Calculated properties

## MgVRuCo [F-43m, cubic], Ru_Mg^{×}, pure-element reservoirs, 32-atom supercell
LAK results
remark: doubtful: it includes the strain energy of another functional's geometry
defect formation energy: 0.2 eV

## Au2BrI [Cmme, orthorhombic], I_i^{×}, pure-element reservoirs, 32-atom supercell
HSE06+D3(BJ) results
remark: doubtful: it includes the strain energy of another functional's geometry
defect formation energy: 1.3 eV

## Sc3In3Ga2N8 [Cm], neutral In-on-Ga antisite (6-fold site), 48-atom cell, from the pure elements
r2SCAN meta-GGA results
defect formation energy: 0.3 eV

## Sc4GeAsTe2 [P2/m, monoclinic], Ge_Sc^{×} (next to 1 As, 2 Ge and 3 Te), pure-element reservoirs, 32-atom supercell
DFT-LDA results
remark: doubtful: it includes the strain energy of another functional's geometry
defect formation energy: 2.7 eV